1T-SnSSe, free-standing 2D crystal, 2 layers by PBEsol+D3(BJ) (remark: doubtful) => electron affinity 5.27 eV
HfSiC2, film, in (11-20) orientation,, about 10 Å thick (on the ordered crystal's own axes), with V for the outermost Hf by vdW-DF-cx => electron affinity 4.20 eV